Computed values

Formula  Functional  Remark  ΔE_TS for permeation (vs. free gas) [eV]  Energy difference between the permeation transition state and the physisorbed state [eV]
single H2 molecule on freestanding graphene with a pore formed by removing one six-carbon ring and substituting O for the 6 edge atoms  RPBE-D3(0) on r2SCAN+rVV10 geometries  r2SCAN+rVV10 missed its lab check on the few such cases measured; partly strain, at r2SCAN+rVV10's lattice constant  0.030  0.105